Ag2BaSnSe4(001) (I222)/Si2CN4(100) (Aea2) interface by r2SCAN+rVV10 with HSE06 band edges → valence offset (film less substrate) 2.39 eV, conduction offset (film less substrate) -2.51 eV
wurtz-stannite Cu<sub>2</sub>CdSiS<sub>4</sub>(110)/hexagonal ZnO(10-10) heterojunction by r2SCAN+rVV10 with HSE06 band edges → valence offset (film less substrate) 1.04 eV, conduction offset (film less substrate) 0.88 eV